DFT results

compound, space group, method, remark, formation energy per atom [eV per atom]
HgNi2Co, #123, WC, -, 0.10
Hg3Pb3S4Te2, #156, LDA, doubtful: it includes the strain energy of another functional's geometry, -0.19
Sc4S3, #166, r²SCAN+rVV10, -, -1.89
Zn2SbMn3O8, #166, optPBE-vdW, not the ground state, -1.63